r²SCAN gives an O vacancy with 2 added H near the interface of Al<sub>2</sub>O<sub>3</sub> on As-terminated In<sub>0.5</sub>Ga<sub>0.5</sub>As(001) (1.0 Å into amorphous Al<sub>2</sub>O<sub>3</sub> from interface 1, the upper As-terminated In<sub>0.5</sub>Ga<sub>0.5</sub>As(001) face against Al<sub>2</sub>O<sub>3</sub>) (remark: one site in one model; includes a wider rearrangement of the stack; not checked against measurements) a binding energy (positive if bound) relative to 2 separate atoms of interstitial H 5.0 Å into the amorphous Al2O3 (Fermi level at the VBM of In0.5Ga0.5As) of 0.45 eV, a binding energy (positive if bound) relative to 2 separate atoms of interstitial H 5.0 Å into the amorphous Al2O3 (Fermi level at mid-gap of In0.5Ga0.5As) of 0.26 eV and a binding energy (positive if bound) relative to 2 separate atoms of interstitial H 5.0 Å into the amorphous Al2O3 (Fermi level at the CBM of In0.5Ga0.5As) of 0.07 eV.